The band of the symmetric Ru-Si stretch of SiH bonded to three Ru (one mode per cell) at the reacting site after the step SiH3(NiPr2) → SiH3* + NiPr2* on bare Ru(0001) (1.0 nm² cell) was studied in rev-vdW-DF2 (remark: such values missed their lab check in r2SCAN+rVV10; the product may have lower forms), where its harmonic wavenumber equals 396 cm-1.

Within r²SCAN+rVV10, the band of the bend of OH bonded to Al and Hf (the higher in wavenumber of 2 such; one mode per cell) at the reacting site after the step O-H* + AlMe3 → O-AlMe2* + CH4 on hydroxylated monoclinic HfO2(-111), with 2.3 terminal OH and 2.3 bridging OH per nm² (1.3 nm² cell) (remark: such values missed their lab check in r2SCAN+rVV10; the product may have lower forms) is found to have a harmonic wavenumber of 967 cm-1 and a harmonic wavenumber with D in place of H of 736 cm-1.

Within rev-vdW-DF2, the band of the scissor of CH2 bonded to C and N (mixed with the antisymmetric deformation of CH3 bonded to N; antisymmetric deformation of CH3 bonded to C; one mode per cell) at the reacting site after the step N-Hf(NH2)(NEtMe)2* + NH3 → N-Hf(NH2)2(NEtMe)* + HNEtMe (earlier: Hf(NEtMe)4 binds at N-H and loses NEtMe as HNEtMe, then NH3 replaces the grafted group's NEtMe with NH2, releasing HNEtMe) on β-Si3N4(0001) with 6.0 NH2 and 6.0 NH per nm² (1.5 nm² cell) (remark: such values missed their lab check in r2SCAN+rVV10; the product may have lower forms) is found to have a harmonic wavenumber of 1438 cm-1.

Within r²SCAN+rVV10, the band of the skeletal bend at N bonded to two C, Ge and Hf (mixed with the skeletal bend at Ge bonded to three Ge and N; rock of CH3 bonded to C; the highest in wavenumber of 3 such; one mode per cell) at the reacting site after the step Hf(NEtMe)4 → Hf(NEtMe)3* + NEtMe* on p(2×2) asymmetric-dimer phase of bare Ge(100) (simulation cell of 1.3 nm²) (remark: the product may have lower forms) is found to have a harmonic wavenumber of 562 cm-1 and a harmonic wavenumber with D in place of H of 493 cm-1.

The C_O–F_O complex in corundum (Al₂O₃) (charge -3, C1 symmetry, local vibrational mode: the 2nd highest of 2) was studied in RPBE at r²SCAN's lattice (remark: its lab check passed, but had no case like this; may lie within the host's longitudinal optical band), where its harmonic wavenumber (80-site cell, one k-point) equals 902 cm-1.

The F_O–Hᵢ complex in wurtzite BeO (P6₃mc) (charge 0, Cs symmetry, local vibrational mode: the 2nd highest of 3, a bend or wag of H across its bonds to Be and Be) was studied in DFT (r2SCAN), where its harmonic wavenumber equals 1396 cm-1.

The band of the Si-O stretch of OH bonded to Si (the higher in wavenumber of 2 such; 3 modes per cell) on amorphous Si2N2O with 1.7 NH2, 3.4 OH and 3.4 NH per nm² (1.2 nm² cell) was studied in rev-vdW-DF2 (remark: such values missed their lab check in r2SCAN+rVV10; one small patch, and a learned potential made the glass), where its harmonic wavenumber (intensity-weighted mean) equals 938 cm-1.

Within PBEsol at r²SCAN's lattice, the N_O–Si_Y complex in cubic Y₂O₃ (charge 0, C1 symmetry, local vibrational mode: the 3rd highest of 4) (remark: its lab check passed, but had no case like this) is found to have a harmonic wavenumber of 669 cm-1.

The Be_In–V_P complex in InP (charge 0, Cs symmetry, local vibrational mode: the highest of 9) was studied in HSE06 at r²SCAN's lattice, where its harmonic wavenumber (64-site cell, one k-point) equals 562 cm-1.

A Nᵢ center in 3C-SiC (3C polytype, charge -1, C1 symmetry, local vibrational mode: the highest of 2) was studied in RPBE at r²SCAN's lattice, where its harmonic wavenumber equals 1331 cm-1.

Within DFT (r2SCAN), the Cᵢ–Cᵢ complex in cubic diamond (C) (charge 0, C1 symmetry, further mode above the host's phonon bands: the 6th highest of 8 calculated, largest on a C with 4 C as neighbours) (remark: the defect has a further local mode, which wasn't calculated) is found to have a harmonic wavenumber of 1419 cm-1.

The band of the rock of CH3 bonded to Si (mixed with the antisymmetric Si-C stretch of CH3 bonded to Si; the 3rd highest in wavenumber of 3 such; 2 modes per cell) at the reacting site after the step O-H* + SiMe3(NMe2) → O-SiMe3* + HNMe2 on α-cristobalite SiO2(101) with 2.4 OSiMe3 and 2.4 OH per nm² (1.6 nm² cell) was studied in DFT (PBEsol) (remark: such values missed their lab check in r2SCAN+rVV10; one of several forms of this termination; the product may have lower forms; less sure, as it couples to atoms that were held), where its harmonic wavenumber (intensity-weighted mean) equals 654 cm-1.

B on Si's site next to P on Si's site in HfSiO4 (I41/amd) (charge 0, Cs symmetry, local vibrational mode: the 6th highest of 6, mostly of atoms other than the defect's P and B, in a phonon gap) was studied in DFT (r2SCAN) (remark: its lab check passed, but had no case like this), where its harmonic wavenumber equals 747 cm-1.

Within RPBE at r²SCAN's lattice, the Nᵢ–Nᵢ complex in GaN (charge +1, C1 symmetry, local vibrational mode: the 2nd highest of 7, shared by the defect's N and N) is found to have a harmonic wavenumber of 1173 cm-1.

Within r²SCAN+rVV10, the band of the symmetric stretch of H bonded to two B (the higher in wavenumber of 2 such; one mode per cell) at the reacting site after the step Si-H* + B2H6 → Si-B2H5* + H2 on Si(100)-(2×1), with one H on each dimer atom (1.2 nm² cell) (remark: the product may have lower forms) is found to have a harmonic wavenumber of 2156 cm-1 and a harmonic wavenumber with D in place of H of 1533 cm-1.

Within r²SCAN+rVV10, the band of the rock of CH3 bonded to Mo and Si (the 2nd highest in wavenumber of 3 such; 2 modes per cell) at the reacting site before the step Cl* + SiMe3* → SiMe3Cl (earlier: SiMe3Cl dissociates at its bond to Cl) on bare Mo(110) (1.1 nm² cell) (remark: such values missed their lab check in r2SCAN+rVV10) is found to have a harmonic wavenumber (intensity-weighted mean) of 763 cm-1 and a harmonic wavenumber with D in place of H of 617 cm-1.

The band of the O-H stretch of OH bonded to Ga and In (one mode per cell) at the reacting site before the step O-H* + MoO2Cl2 → O-MoO2Cl* + HCl on amorphous InGaZnO4 with 6.9 OH per nm² (1.2 nm² cell) was studied in r²SCAN+rVV10 (remark: such values missed their lab check in r2SCAN+rVV10; one small patch, and a learned potential made the glass), where its harmonic wavenumber equals 3772 cm-1, its anharmonic wavenumber (Morse estimate) equals 3586 cm-1 and its harmonic wavenumber with D in place of H equals 2746 cm-1.

Within RPBE, the N_S–Hᵢ complex in 2H-WS₂ (P6₃/mmc) (2H polytype, at the measured lattice, charge 0, C3v symmetry, local vibrational mode: the highest of 4, mainly a stretch of N-H) is found to have a harmonic wavenumber of 3431 cm-1.

Within rev-vdW-DF2, the band of the symmetric N-C stretch of CH3 bonded to N (one mode per cell) at the reacting site after the step SiMe3(NMe2) → SiMe3* + NMe2* on clean GaAs(110) slab (simulation cell of 1.4 nm²) (remark: the product may have lower forms) is found to have a harmonic wavenumber of 951 cm-1.

The Al_La–Hf_La complex in hexagonal La₂O₃ (charge -1, C1 symmetry, local vibrational mode: the 4th highest of 4 found about its light atoms, mainly a stretch of O-Al) was studied in DFT (r2SCAN) (remark: its lab check passed, but had no case like this), where its harmonic wavenumber equals 593 cm-1 and its harmonic wavenumber (¹⁸O in place of ¹⁶O at an O 1.83 Å from the defect's Al) equals 577 cm-1.

A Pᵢ center in GaP (charge -1, C2 symmetry, local vibrational mode: the 2nd highest of 4 found about its light atoms) was studied in HSE06 at r²SCAN's lattice, where its harmonic wavenumber (64-site cell, one k-point) equals 445 cm-1.

Within r²SCAN+rVV10, the band of the O-H stretch of weakly hydrogen-bonded OH bonded to Hf and three Mg (the higher in wavenumber of 2 such; one mode per cell) at the reacting site after the step O-H* + Hf(NMe2)4 → O-Hf(NMe2)3* + HNMe2 on MgO(111) hydroxylated to 13.1 bridging OH per nm² (simulation cell of 0.9 nm²) (remark: such values missed their lab check in r2SCAN+rVV10; the product may have lower forms) is found to have a harmonic wavenumber of 3767 cm-1 and a harmonic wavenumber with D in place of H of 2741 cm-1.

Within HSE06 at r²SCAN's lattice, C on O's site next to Mg on Hf's site in HfZrO4 (Pc) (polar orthorhombic phase, Hf and Zr in alternate (001) planes, charge -2, at a 3-fold site of O, C1 symmetry, local vibrational mode: the only one, mainly a stretch of O-C) (remark: its lab check passed, but had no case like this) is found to have a harmonic wavenumber of 900 cm-1.

Within DFT (PBEsol), the band of the C-C stretch of CH bonded to two C and Ru (mixed with the bend of CH bonded to two C and Ru; the 4th highest in wavenumber of 4 such; one mode per cell) at the reacting site after the step Ru(EtCp)2 → C14H17Ru* + H* (Ru(EtCp)2 dissociates at a C-H bond of an ethyl's CH3) on Ir(111) surface with a (2×2) overlayer of O in fcc hollows at 0.25 ML coverage (simulation cell of 1.0 nm²) (remark: such values missed their lab check in r2SCAN+rVV10; the product may have lower forms) is found to have a harmonic wavenumber of 1034 cm-1.

The band of the antisymmetric Si-C stretch of CH3 bonded to Si (mixed with the rock of CH3 bonded to Si; 2 modes per cell) at the reacting site after the step SiMe3(NMe2) → SiMe3* + NMe2* on m-ZrO₂(-111) surface without adsorbates (simulation cell of 1.3 nm²) was studied in r²SCAN+rVV10 (remark: such values missed their lab check in r2SCAN+rVV10; the product may have lower forms), where its harmonic wavenumber (intensity-weighted mean) equals 681 cm-1 and its harmonic wavenumber with D in place of H equals 555 cm-1.

Within DFT (r2SCAN), the Si_Al–Hᵢ complex in AlAs (charge 0, C3v symmetry, local vibrational mode: the highest of 2, mainly a stretch of Si-H) is found to have a harmonic wavenumber of 1795 cm-1, a harmonic wavenumber (64-site cell, one k-point) of 1809 cm-1, a harmonic wavenumber (D in place of the defect's H) of 1287 cm-1 and a harmonic wavenumber (³⁰Si in place of ²⁸Si at the defect's Si) of 1793 cm-1.

Within PBEsol at r²SCAN's lattice, the N_O–V_O complex in rutile SnO₂ (P4₂/mnm) (charge +1, Cs but nearly C2v symmetry, local vibrational mode: the only one) (remark: its lab check passed, but had no case like this) is found to have a harmonic wavenumber of 810 cm-1.